Cu2O(100) with 5.6 bridging OH per nm² (a model of copper's native oxide), reaction aniline → NHPh* + H* (by N-H scission), 1.43 nm² cell, gas at 10 Pa / transition-state theory on rev-vdW-DF2//r2SCAN+rVV10 (remark: this method missed its lab check on sticking probabilities; with estimated vibrations) / lg(k/s⁻¹) for the reaction starting from the adsorbed state, 250 °C 5.8
W(110) with a (2×1) overlayer of 0.5 ML O in threefold hollow sites, reaction SiMe3(NMe2) → SiMe3* + NMe2* (SiMe3(NMe2) = (dimethylamino)trimethylsilane), 1.13 nm² cell, gas at 10 Pa / transition-state theory on rev-vdW-DF2//r2SCAN+rVV10 (remark: this method missed its lab check on sticking probabilities; with estimated vibrations) / lg(k/s⁻¹) for the reaction starting from the adsorbed state, 250 °C 3.6
clean Ru(0001) surface, reaction Hacac → acac* + H* (by O-H scission; Hacac = acetylacetone (enol)), 1.01 nm² cell, gas at 10 Pa / transition-state theory on optB88-vdW//r2SCAN+rVV10 (remark: r2SCAN+rVV10 missed its lab check on sticking probabilities; with estimated vibrations) / lg(k/s⁻¹) for the reaction starting from the adsorbed state, 250 °C 5.4
amorphous Al$_{2}$O$_{3}$ with 7.2 OH/nm², reaction O-H* + Mo(MeCp)(CO)2(NO) → O-Mo(CO)2(NO)* + MeCpH (Mo(MeCp)(CO)2(NO) = dicarbonyl(methylcyclopentadienyl)(nitrosyl)molybdenum) at a full inhibitor layer of aniline (bound by aniline + OH* → C6H6N* + H2O; 4.5 per nm²), 1.11 nm² cell, gas at 10 Pa / transition-state theory on ωB97M-V//r2SCAN+rVV10 (remark: not checked against measurements; from a constrained structure, not a true saddle; one patch of a glass that a learned potential made; the slab has a lower form; with estimated vibrations) / lg(k/s⁻¹) for the reaction starting from the adsorbed state, 250 °C -59.4
methylated amorphous SiO2 (a model of SiOCH), with 2.8 Si-CH3 and 1.4 OH per nm², reaction [C4H9O3P]H* + Hf(NMe2)4 → [C4H9O3P]Hf(NMe2)3* + HNMe2 (Hf(NMe2)4 = tetrakis(dimethylamido)hafnium) at a full inhibitor layer of butylphosphonic acid (bound by BuPO3H2 + OH* → PC4H10O3* + H2O; 0.7 per nm²), 1.45 nm² cell, gas at 10 Pa / transition-state theory on ωB97M-V//r2SCAN+rVV10 (remark: not checked against measurements; from a constrained structure, not a true saddle; one patch of a glass that a learned potential made; the slab may have a lower form; with estimated vibrations) / lg(k/s⁻¹) for the reaction starting from the adsorbed state, 250 °C 11.4 / log k$_{b}$ (base 10, backward reaction, s⁻¹) at 250 °C -4.6 / log10 of the reactive sticking coefficient at 250 °C -0.5
amorphous Si$_{3}$N$_{4}$, surface groups: 4.3 NH$_{2}$/nm² + 4.3 NH/nm², reaction [C11H19O2]* + Hf(NMe2)4 → NMe2* + [C11H19O2]Hf(NMe2)3 (Hf(NMe2)4 = tetrakis(dimethylamido)hafnium) at a full inhibitor layer of 2,2,6,6-tetramethyl-3,5-heptanedione (enol) (bound by Hthd + NH2* → C11H19O2* + NH3; 1.7 per nm²), 1.16 nm² cell, gas at 10 Pa / transition-state theory on rev-vdW-DF2//r2SCAN+rVV10 (remark: not checked against measurements; from a constrained structure, not a true saddle; its edge-sharing tetrahedra may be unusually reactive; one patch of a glass that a learned potential made; the slab has a lower form; with estimated vibrations) / lg(k/s⁻¹) for the reaction starting from the adsorbed state, 250 °C -60.0
amorphous HfO$_{2}$ with 6.7 OH/nm², reaction O-[C3H9Si]* + Ru(EtCp)2 → O-Ru(EtCp)* + [C3H9Si]EtCp (Ru(EtCp)2 = bis(ethylcyclopentadienyl)ruthenium) at a full inhibitor layer of (dimethylamino)trimethylsilane (bound by SiMe3(NMe2) + H* → SiC3H9* + C2H7N; 2.5 per nm²), 1.19 nm² cell, gas at 10 Pa / transition-state theory on rev-vdW-DF2//r2SCAN+rVV10 (remark: not checked against measurements; from a constrained structure, not a true saddle; one patch of a glass that a learned potential made; with estimated vibrations) / lg(k/s⁻¹) for the reaction starting from the adsorbed state, 250 °C -34.9
bare Mo(110), reaction TaCl5 → TaCl4* + Cl* at a full inhibitor layer of aniline (bound by aniline → C6H6N* + ½ H2; 2.6 per nm²), 1.54 nm² cell, gas at 10 Pa / transition-state theory on optB88-vdW//r2SCAN+rVV10 (remark: not checked against measurements; an unconfirmed saddle; the inhibitors move aside, over an unknown barrier; with estimated vibrations) / lg(k/s⁻¹) for the reaction starting from the adsorbed state, 400 °C 0.2
a-Si$_{2}$N$_{2}$O with mixed termination (1.7 NH$_{2}$ + 3.4 OH + 3.4 NH per nm²), reaction N-H* + SiH3Me → N-SiH2Me* + H2 (SiH3Me = methylsilane), 1.18 nm² cell, gas at 10 Pa / transition-state theory on ωB97M-V//r2SCAN+rVV10 (remark: r2SCAN+rVV10 missed its lab check on sticking probabilities; its edge-sharing tetrahedra may be unusually reactive; one patch of a glass that a learned potential made; the slab has a lower form; with estimated vibrations) / lg(k/s⁻¹) for the reaction starting from the adsorbed state, 250 °C -4.1
2×1-reconstructed Ge(100) with both atoms of each dimer terminated by one H apiece, reaction Ge-H* + SiMe3(NMe2) → Ge-NMe2* + SiHMe3 (SiMe3(NMe2) = (dimethylamino)trimethylsilane), 1.28 nm² cell, gas at 10 Pa / transition-state theory on HSE06-D3(BJ)//r2SCAN+rVV10 (remark: r2SCAN+rVV10 missed its lab check on sticking probabilities; with estimated vibrations) / lg(k/s⁻¹) for the reaction starting from the adsorbed state, 250 °C -5.1
hydroxylated m-ZrO$_{2}$($\bar{1}$11), bridging OH coverage 4.5 nm⁻², reaction O-[C3H9Si]* + Hf(NMe2)4 → O-Hf(NMe2)3* + [C3H9Si]NMe2 (Hf(NMe2)4 = tetrakis(dimethylamido)hafnium) at a full inhibitor layer of (dimethylamino)trimethylsilane (bound by SiMe3(NMe2) + H* → SiC3H9* + C2H7N; 3.0 per nm²), less one molecule per cell,, 1.33 nm² cell, gas at 10 Pa / transition-state theory on HSE06-D3(BJ)//r2SCAN+rVV10 (remark: not checked against measurements; from a constrained structure, not a true saddle; with estimated vibrations) / lg(k/s⁻¹) for the reaction starting from the adsorbed state, 250 °C -5.4
amorphous MoO$_{3}$ with an OH density of 4.1 nm⁻², as a model of native Mo oxide, reaction O-H* + HfCp(OMe)3 → O-Hf(OMe)3* + CpH (HfCp(OMe)3 = (cyclopentadienyl)trimethoxohafnium), 1.46 nm² cell, gas at 10 Pa / transition-state theory on HSE06-D3(BJ)//r2SCAN+rVV10 (remark: r2SCAN+rVV10 missed its lab check on sticking probabilities; includes a rearrangement of the surface; one patch of a glass that a learned potential made; with estimated vibrations) / lg(k/s⁻¹) for the reaction starting from the adsorbed state, 250 °C 4.1
bare Co(0001), reaction [C6H5N]H* + Ru(EtCp)2 → [C6H5N]Ru(EtCp)* + EtCpH (Ru(EtCp)2 = bis(ethylcyclopentadienyl)ruthenium) at a full inhibitor layer of aniline (bound by aniline → C6H6N* + ½ H2; 2.0 per nm²), less one molecule per cell,, 1.47 nm² cell, gas at 10 Pa / transition-state theory on optB88-vdW//r2SCAN+rVV10 (remark: not checked against measurements; with estimated vibrations) / lg(k/s⁻¹) for the reaction starting from the adsorbed state, 250 °C -6.9
bare TiN(100) surface, reaction MoCl5 → MoCl4* + Cl* at a full inhibitor layer of butanal (bound by butanal → C4H7O* + ½ H2; 5.6 per nm²), 1.78 nm² cell, gas at 10 Pa / transition-state theory on rev-vdW-DF2//r2SCAN+rVV10 (remark: not checked against measurements; each molecule is taken to wait as the bound ion; from a constrained structure, not a true saddle; the adsorbed precursor is ionized, so this holds only at about one per cell; the inhibitors move aside, over an unknown barrier; the top may be a constrained point on the way into the layer; with estimated vibrations) / lg(k/s⁻¹) for the reaction starting from the adsorbed state, 400 °C 5.8
clean Cu(111) surface, reaction Ru(tmm)(CO)3 → Ru(tmm)(CO)2* + CO* (Ru(tmm)(CO)3 = tricarbonyl(trimethylenemethane)ruthenium) at a full inhibitor layer of ethanethiol (bound by EtSH → C2H5S* + ½ H2; 6.1 per nm²), less one molecule per cell,, 1.48 nm² cell, gas at 10 Pa / transition-state theory on optB88-vdW//r2SCAN+rVV10 (remark: not checked against measurements; a surface atom is drawn up, over an unknown barrier; from a constrained structure, not a true saddle; with estimated vibrations) / lg(k/s⁻¹) for the reaction starting from the adsorbed state, 250 °C 0.9
amorphous TiO$_{2}$ with 4.1 OH/nm², reaction O-[C3H9Si]* + HfCl4 → O-HfCl3* + [C3H9Si]Cl at a full inhibitor layer of (dimethylamino)trimethylsilane (bound by SiMe3(NMe2) + H* → SiC3H9* + C2H7N; 3.4 per nm²), less one molecule per cell,, 1.46 nm² cell, gas at 10 Pa / transition-state theory on HSE06-D3(BJ)//r2SCAN+rVV10 (remark: not checked against measurements; one patch of a glass that a learned potential made; with estimated vibrations) / lg(k/s⁻¹) for the reaction starting from the adsorbed state, 250 °C -4.4